| formula | space group | system | functional | remark | result | experiment |
|---|---|---|---|---|---|---|
| HfTi3N4 | Pmmm | - | DFT-PBEsol | - | elastic Debye temperature θD 744.7 K | - |
| chalcopyrite CuAlS2 | - | at 8 GPa | GLLB-SC | - | calculated smallest valence-to-conduction band gap at the same k-point 3.625 eV | CuAlS2 (chalcopyrite, I-42d) at ambient pressure: band gap 3.5 eV (direct) |
| CdZn2S2Se | C222, orthorhombic | - | DFT-HSE06 | - | mean atomic volume 20.4 A^3/atom | - |
| SrLaPt2As2 | P-3m1, trigonal | - | DFT-r2SCAN | - | mean atomic volume 23.1 A^3/atom | - |
| Nb6Mo2WPt3 | Immm | - | DFT-HSE06 | - | ΔEf -0.25 eV per atom | - |
| Nb2AlC | R-3m, rhombohedral | - | DFT-HSE06 | - | mean atomic volume 14.7 A^3/atom | - |
| In3AlAs4 | P3m1, trigonal | - | DFT-r2SCAN | without LO-TO splitting | highest optical phonon frequency at Γ 353 1/cm | - |
| CsZnAs | P-6m2, hexagonal | - | DFT-r2SCAN | - | mean atomic volume 30.7 A^3/atom | - |